Calculations on the reaction MoF6 → MoF5* + F* at a full inhibitor layer of acetylacetone (enol) (bound by Hacac → C5H7O2* + ½ H2; 3.4 per nm²), less one molecule per cell, on TiN(100) (clean surface) (surface cell area 1.78 nm²) with r2SCAN+rVV10 (remark: its electronic state is in doubt; other bonds change too) yield a Bader charge of the reacting Ti atom at the transition state of 2.05 e, a Bader charge of the reacting Mo atom at the transition state of 2.50 e and a Bader charge of the reacting F atom at the transition state of -0.74 e.